Crystal, Case, Method, Remark, ⁶⁷Zn Fermi contact coupling constant [MHz], ⁶⁷Zn hyperfine principal value (smallest in magnitude) [MHz], ⁶⁷Zn hyperfine tensor eigenvalue of second-largest magnitude [MHz], Principal value of A(⁶⁷Zn) with the largest magnitude [MHz]
amorphous indium gallium zinc oxide with an atomic ratio of In:Ga:Zn = 3:2:1, "Zn atom (neighbours O at 1.94, 2.04, 2.10 and 2.10 Å; nearest metal Ga at 2.81 Å; 3.31 Å from the defect) at an O vacancy holding one H (charge 0; as H on metal; the missing O was bonded to 2 In and 1 Ga; nearest metals Ga at 1.9 Å, In at 2.0 Å, In at 2.3 Å, Ga at 3.3 Å and Zn at 3.4 Å)", HSE06 on r²SCAN geometries, not checked against measurements; a learned potential made the glass; it may ionize in a larger cell; the isotropic part lacks core polarization; this form is never the stable one in HSE06, 59.3, 53.4, 54.7, 70.0
amorphous Ga-Zn oxide (Ga:Zn = 1:2), "Zn atom (neighbours O at 1.90, 1.94 and 1.96 Å; nearest metal Ga at 2.97 Å; 3.85 Å from the defect) at an O vacancy (charge +1; the missing O was bonded to 1 Ga and 3 Zn; nearest metals Ga at 2.0 Å, Zn at 2.1 Å, Zn at 2.3 Å, Zn at 2.4 Å and Zn at 3.5 Å)", LAK on r²SCAN geometries, not checked against measurements; a learned potential made the glass; the isotropic part lacks core polarization; this form is never the stable one in HSE06, 16.0, 15.4, 15.6, 17.0
amorphous indium gallium zinc oxide with an atomic ratio of In:Ga:Zn = 1:1:2, "Zn atom (neighbours O at 1.96, 1.98, 1.99 and 2.07 Å; nearest metal In at 2.98 Å; 2.23 Å from the defect) at an O vacancy (charge +1; the missing O was bonded to 1 Ga and 3 Zn; nearest metals Ga at 1.8 Å, Zn at 2.1 Å, Zn at 2.2 Å, Zn at 2.2 Å and In at 2.9 Å)", r²SCAN, not checked against measurements; a learned potential made the glass; it may ionize in a larger cell; the isotropic part lacks core polarization; this form is never the stable one in HSE06, 21.1, 18.5, 20.3, 24.6
amorphous In-Ga-Zn oxide (In:Ga:Zn = 1:3:6), "Zn atom (neighbours O at 1.93, 1.95, 1.98 and 2.16 Å; nearest metal Ga at 2.76 Å; 4.8 Å from the defect) at an O vacancy (charge +1; the missing O was bonded to 2 Ga and 2 Zn; nearest metals Ga at 1.8 Å, Zn at 2.2 Å, Zn at 2.4 Å, Ga at 3.0 Å and Zn at 3.1 Å)", HSE06 on r²SCAN geometries, not checked against measurements; a learned potential made the glass; it may ionize in a larger cell; the isotropic part lacks core polarization; this form is never the stable one in HSE06, 31.8, 30.3, 31.2, 34.0
amorphous InGaZnO4 with a low mass density of 5.24 g cm⁻³, "Zn atom (neighbours O at 1.88, 1.88 and 2.07 Å; H at 1.64 Å; nearest metal Zn at 2.78 Å; 1.64 Å from the defect) at an O vacancy holding two H (charge +1; as two H on metals; the missing O was bonded to 2 Ga and 2 Zn; nearest metals Ga at 1.8 Å, Zn at 2.1 Å, Ga at 2.7 Å, Zn at 3.0 Å and Zn at 3.6 Å)", HSE06 on r²SCAN geometries, a learned potential made the glass; the structure isn't a minimum in HSE06; the isotropic part lacks core polarization; this form is never the stable one in HSE06, -50.7, -20.3, -57.3, -74.5
amorphous ternary oxide containing gallium and zinc in a mole ratio of 1 to 5, "Zn atom (neighbours O at 1.99, 2.06, 2.13 and 2.19 Å; H at 1.79 Å; nearest metal Zn at 2.86 Å; 1.79 Å from the defect) at interstitial H (charge 0; as H on metal; nearest metals Zn at 1.7 Å, Zn at 1.8 Å, Zn at 2.4 Å, Zn at 2.7 Å and Zn at 3.4 Å)", HSE06 on r²SCAN geometries, a learned potential made the glass; the structure isn't a minimum in HSE06; the isotropic part lacks core polarization; this form is never the stable one in HSE06, -10.5, 0.6, -14.0, -18.0
amorphous ternary oxide containing gallium and zinc in a mole ratio of 1 to 1, "Zn atom (neighbours O at 1.87, 1.90 and 1.91 Å; nearest metal Ga at 3.03 Å; 2.11 Å from the defect) at an O vacancy (charge +1; the missing O was bonded to 1 Ga and 3 Zn; nearest metals Ga at 1.8 Å, Zn at 2.1 Å, Zn at 2.7 Å, Ga at 2.8 Å and Zn at 3.1 Å)", r²SCAN, not checked against measurements; a learned potential made the glass; the isotropic part lacks core polarization; this form is never the stable one in HSE06, -1.8, 3.1, -3.7, -4.9
amorphous ternary oxide containing indium and zinc in a mole ratio of 1 to 3, "Zn atom (neighbours O at 1.98, 2.00, 2.02 and 2.04 Å; H at 1.77 Å; nearest metal Zn at 3.00 Å; 1.77 Å from the defect) at an O vacancy holding two H (charge +1; as two H on metals; the missing O was bonded to 4 Zn; nearest metals Zn at 1.7 Å, Zn at 2.0 Å, Zn at 2.5 Å, Zn at 3.2 Å and Zn at 3.5 Å)", r²SCAN, a learned potential made the glass; the structure isn't a minimum in HSE06; the isotropic part lacks core polarization; this form is never the stable one in HSE06, -49.4, -36.2, -46.6, -65.4